First-principles data

| Crystal | Symmetry | Case | Method | Average Ni 2p3/2 binding energy in the initial-state approximation [eV] | Site-to-site spread (max − min) of Ni 2p3/2 binding energies in the initial-state approximation [eV] |
|---|---|---|---|---|---|
| La2Ni3 | Cmce, #64 | element: Ni | r2SCAN, initial state alone | 852.59 | 0.03 |